{"formula": "Rh2SmSi2", "sg": "I4/mmm", "xc": "r2SCAN", "field gradient Vzz (Rh) [×10²¹ V/m²]": -1.98, "field gradient's asymmetry (Rh)": 0.00, "field gradient Vzz (Si) [×10²¹ V/m²]": 1.25, "field gradient's asymmetry (Si)": 0.00}
{"formula": "SrLiAs", "sg": "Pnma", "xc": "r2SCAN", "mean Bader charge (Li) [e]": 0.86, "mean Bader charge (Sr) [e]": 1.38, "mean Bader charge (As) [e]": -2.24}
{"formula": "ScBi2NaO6", "sg": "R3", "xc": "HSE06", "calculated band gap [eV]": 1.76}
{"formula": "Tl3MnAl2Te6", "sg": "C2/m", "xc": "r2SCAN+rVV10", "mean Bader basin volume (Tl) [Å³]": 30.1, "mean Bader basin volume (Mn) [Å³]": 13.8, "mean Bader basin volume (Al) [Å³]": 8.0, "mean Bader basin volume (Te) [Å³]": 37.5}
{"formula": "Cu2Pt9Co", "sg": "P4/mmm", "xc": "r2SCAN", "nearest neighbours (Co–Pt) [Å]": 2.73, "nearest neighbours (Pt–Cu) [Å]": 2.73, "nearest neighbours (Pt–Pt) [Å]": 2.73}
{"formula": "Cu2SmSi2", "sg": "I4/mmm", "xc": "r2SCAN", "bulk modulus [GPa]": 123}
{"formula": "CaSb2S4", "sg": "C2", "xc": "r2SCAN+rVV10", "electron density of states mass [m_e]": 2.5, "effective density of conduction states at 300 K [per cm³]": 9.8e+19, "distance to the next conduction band [eV]": 0.35, "hole mass [m_e]": 1.1, "hole density of states mass [m_e]": 2.0, "effective density of valence states at 300 K [per cm³]": 7.1e+19}
{"formula": "Na2NpS3", "sg": "C2/m", "case": "237Np Mössbauer spectrum", "xc": "r2SCAN", "isomer shift against NpAl2 (Np) [mm/s]": -4}